Q: What does r²SCAN+rVV10 give for a single Cu adatom on Cu(100) at +3% biaxial strain (remark: not checked against measurements)?
A: The hopping diffusion barrier in the easiest direction is 0.687 eV and the barrier for exchange with a surface atom is 0.623 eV.

Q: What does RPBE give for an isolated Cu adatom on the single-layer Ru0.75Cu0.25/Ru(0001) surface alloy (remark: not checked against measurements; the added element's arrangement is assumed)?
A: The hopping diffusion barrier in the easiest direction is 0.225 eV.

Q: What does r²SCAN+rVV10 give for a single Co adatom on Ni_1ML/Co(0001) (pseudomorphic) (remark: not checked against measurements; the added element's arrangement is assumed)?
A: The hopping diffusion barrier in the easiest direction is 0.047 eV.